Simulation summary

| Formula | Space group | Functional | Lowest optical phonon at the zone centre (negative if imaginary) [cm⁻¹] |
|---|---|---|---|
| Ni<sub>2</sub>TaAl | #123 | SevenNet-l3i5 (machine-learned potential) | 110.3 |
| AsSeI | #12 | MACE-MPA-0+D3(BJ) (machine-learned potential) | 57.07 |
| In<sub>5</sub>Ir<sub>2</sub> | #15 | PET-OMat-S (machine-learned potential) | 53.44 |
| NiVZr<sub>2</sub>Ge<sub>2</sub> | #115 | MACE-MPA-0 (machine-learned potential) | 98.86 |
| RbGeCl3 | Cmcm | DFT (PBEsol) | -106.3 |
| PtPd2Al | P4/mmm | PET-OMat-S (machine-learned potential) | 103.5 |
| Cu<sub>2</sub>Pd<sub>3</sub>Mg | #164 | PET-OMAD-S (machine-learned potential) | 93.15 |
| SnRuLaSi | #11 | DFT (PBEsol) | 50.43 |
| Hg2Zn4S3Se3 | P3m1 | MACE-MPA-0+D3(BJ) (machine-learned potential) | 18.95 |
| LaB<sub>2</sub>C | #166 | DFT (r2SCAN) | 126.7 |
| Zr<sub>6</sub>Y<sub>2</sub>SO | #225 | SevenNet-0 (machine-learned potential) | -123.4 |
| InTlS | #12 | PET-MAD-S 1.6 (machine-learned potential) | 29.94 |
| Cd3Hg2Se4Te | R3m | PET-OMAD-S+D3(BJ) (machine-learned potential) | 14.53 |
| Ca4BiS2Cl | I4/mmm | DFT (PBEsol) | 62.31 |
| TaSi<sub>6</sub>C<sub>3</sub>Ge<sub>4</sub> | #160 | PET-MAD-S 1.6 (machine-learned potential) | 41.93 |
| Co<sub>5</sub>Y<sub>2</sub>Sb<sub>2</sub> | #123 | DFT (PBEsol) | 29.26 |